DFT results

ordered CdSe₀.₂₅S₀.₇₅ in Pmn2₁, No. 31, p-type transport by HSE06+SOC => thermopower at 300 K for a doping level of 1e+18 cm⁻³ 534 μV K⁻¹, thermopower at 300 K for a doping level of 1e+19 cm⁻³ 338 μV K⁻¹, thermopower at 300 K for a doping level of 1e+20 cm⁻³ 162 μV K⁻¹, thermopower at 300 K for a doping level of 1e+21 cm⁻³ 63 μV K⁻¹
CoGd₇I₁₂ in P1, No. 1, at a temperature of 300 K by r²SCAN+rVV10 => wavenumber below which vibrational modes carry 50% of the heat current 21 1/cm, wavenumber below which vibrational modes carry 90% of the heat current 48 1/cm
SnTiO₄ in Cm, No. 8, p-type transport by HSE06+SOC => thermopower at 600 K for a doping level of 1e+18 cm⁻³ 646 μV K⁻¹, thermopower at 600 K for a doping level of 1e+19 cm⁻³ 448 μV K⁻¹, thermopower at 600 K for a doping level of 1e+20 cm⁻³ 255 μV K⁻¹, thermopower at 600 K for a doping level of 1e+21 cm⁻³ 95 μV K⁻¹
ZrSr₂O₄ in Pbam, No. 55, electron carriers by r²SCAN+SOC => thermopower at 300 K for a doping level of 1e+18 cm⁻³ -468 μV K⁻¹, thermopower at 300 K for a doping level of 1e+19 cm⁻³ -273 μV K⁻¹, thermopower at 300 K for a doping level of 1e+20 cm⁻³ -107 μV K⁻¹, thermopower at 300 K for a doping level of 1e+21 cm⁻³ -33 μV K⁻¹